With HSE06 on r2SCAN geometries, we obtain for a Zn atom (bonded to 4 O at 1.92 to 1.99 Å) in amorphous Ga-Zn oxide (Ga:Zn = 1:5) (defect-free, quenched sample 5) (remark: such values missed their lab check; a learned potential made the glass) a quadrupole coupling C_Q of ⁶⁷Zn of 11.1 MHz.
Calculations on a Zn atom (bonded to 4 O; 4.00 Å from the defect) at an O vacancy (charge +2; the missing O was bonded to 1 Ga and 2 Zn; nearest metals Zn at 1.8 Å, Ga at 2.4 Å, Zn at 2.5 Å, Zn at 2.7 Å and Ga at 2.8 Å) in amorphous In-Ga-Zn-O (In:Ga:Zn = 1:3:6) with LAK on r2SCAN geometries (remark: such values missed their lab check; a learned potential made the glass; includes a lasting rearrangement of the glass) yield a quadrupole coupling C_Q of ⁶⁷Zn of -23.8 MHz.
With r2SCAN, we obtain for a Zn atom (bonded to 4 O; 2.52 Å from the defect) at interstitial H (charge +1; as a hydroxyl; nearest metals Ga at 2.4 Å, Zn at 2.5 Å, Ga at 3.0 Å, Ga at 3.1 Å and Ga at 3.2 Å) in amorphous Ga-Zn oxide (Ga:Zn = 5:1) (remark: such values missed their lab check; a learned potential made the glass) a quadrupole coupling C_Q of ⁶⁷Zn of 22.2 MHz and a field-gradient asymmetry η of 0.85.
Calculations on a Zn atom (bonded to 4 O at 1.88 to 2.05 Å) in amorphous In-Ga-Zn-O (In:Ga:Zn = 3:1:1) (melt-quench model no. 7, without defects) with HSE06 on r2SCAN geometries (remark: such values missed their lab check; a learned potential made the glass) yield a quadrupole coupling C_Q of ⁶⁷Zn of 32.5 MHz.